With transition-state theory on optB88-vdW//r²SCAN+rVV10, we obtain for the reaction N-H* + Ru(PhEt)(Et-chd) → N-Ru(Et-chd)(PhEt·H)* (Ru(PhEt)(Et-chd) = (1-ethyl-1,4-cyclohexadiene)(ethylbenzene)ruthenium) at a full inhibitor layer of acetylacetone (enol) (bound by Hacac + NH2* → C5H7O2* + NH3; 3.4 per nm²) on amorphous Si₃N₄ film surface with NH₂ and NH site densities of 4.3 and 4.3 nm⁻², respectively (1.16 nm² surface unit cell, gas-phase pressure of 10 Pa) (remark: not checked against measurements; crowded by its periodic images; from a constrained structure, not a true saddle; its edge-sharing tetrahedra may be unusually reactive; one patch of a glass that a learned potential made; the slab has a lower form; with estimated vibrations) a log10 of the surface reaction rate constant relative to the adsorbed state, k in s⁻¹, T = 250 °C of -65.6. With transition-state theory on HSE06-D3(BJ)//r²SCAN+rVV10, we obtain for the reaction [C6H4N3]* + HfCp(NMe2)3 → NMe2* + [C6H4N3]Hf(C5H5)(NMe2)2 (HfCp(NMe2)3 = (cyclopentadienyl)tris(dimethylamido)hafnium) at a full inhibitor layer of benzotriazole (bound by benzotriazole + OH* → C6H4N3* + H2O; 2.1 per nm²), less one molecule per cell, on amorphous SiO₂ with 4.1 OH per 100 Å² of surface (1.45 nm² surface unit cell, gas-phase pressure of 10 Pa) (remark: not checked against measurements; an unconfirmed saddle; one patch of a glass that a learned potential made; the reference layer relaxed to a lower form; the slab has a lower form; with estimated vibrations) a log10 of the surface reaction rate constant relative to the adsorbed state, k in s⁻¹, T = 250 °C of 1.1. Calculations on the reaction O-[C4H12NSi]* + Hf(MeCp)2Me(OMe) → O-Hf(MeCp)2(OMe)* + [C4H12NSi]Me (Hf(MeCp)2Me(OMe) = methoxo(methyl)bis(methylcyclopentadienyl)hafnium) at a full inhibitor layer of bis(dimethylamino)dimethylsilane (bound by SiMe2(NMe2)2 + H* → SiC4H12N* + C2H7N; 1.7 per nm²), less one molecule per cell, on amorphous HfO2 with 6.7 OH per nm² (1.19 nm² cell, gas at 10 Pa) with transition-state theory on ωB97M-V//r²SCAN+rVV10 (remark: not checked against measurements; an unconfirmed saddle; one patch of a glass that a learned potential made; other bonds change too; with estimated vibrations) yield a log10 of the surface reaction rate constant relative to the adsorbed state, k in s⁻¹, T = 250 °C of -18.7.